DFT results

Within DFT-r2SCAN, the (0 1 0) face of orthorhombic zirconium tantalum carbide (ZrTa2C3) in Immm (terminated by ZrTa2C3 over ZrTa2C3) is found to have a work function Φ of 3.32 eV. Diffusion of interstitial indium in cubic ordered In0.875Ga0.125P in F-43m (ion charge: 3, path: the easiest) was studied in HSE06 on a learned potential's paths, where its barrier height for migration equals 0.96 eV.